Computed values

[hybrid DFT (HSE06)] pyrite-type tin dioxide, +0.5% uniaxial strain along [111]: lowest optical phonon frequency at Γ (imaginary shown as negative) = 115.3 cm⁻¹
[PET-OMAD-S (machine-learned potential)] CsRbMg₂Cl₆ (Fm3̄m, cubic): volume per atom = 25.0 Å3/atom
[DFT-LDA] TaPd2 (Immm), +2.4% biaxial strain in the (001) plane: Fermi-surface average of vF = 5.211 10⁵ m/s, strain energy per atom = 21.78 meV per atom, mean in-plane stress σ∥ (positive = tensile) = 9.573 GPa
[PET-MAD-S 1.6 (machine-learned potential)] HfRhPdAg (Pmmm, orthorhombic): polycrystalline shear modulus in the Voigt-Reuss-Hill approximation = 71.35 GPa, Hill-averaged Young's modulus = 186.9 GPa, isotropic Poisson ratio (VRH) = 0.310, polycrystalline longitudinal sound velocity = 4.492 km/s, polycrystalline transverse sound velocity = 2.357 km/s, Debye temperature from elastic constants = 311.3 K
[DFT (PBEsol)] Mg₃ZnS₄ (R3̄m, rhombohedral): formation energy per atom = -1.25 eV per atom
[SevenNet-0 (machine-learned potential)] LiSrCuCl₃F₃ (P1, triclinic) (remark: not the ground state): polycrystalline shear modulus in the Voigt-Reuss-Hill approximation = 10.75 GPa, Hill-averaged Young's modulus = 29.14 GPa, maximum phonon frequency at Γ (simulation cell) = 352.6 cm⁻¹, isotropic Poisson ratio (VRH) = 0.355, polycrystalline longitudinal sound velocity = 3.782 km/s, polycrystalline transverse sound velocity = 1.791 km/s
[DFT (r2SCAN)] BeCdHg3Te5 (P1): average electron effective mass = 0.05 m0
[DFT (r2SCAN)] GaAl₅N₅As (Cm, monoclinic): mean bond length between the N site and its 4 nearest neighbours = 1.944 angstrom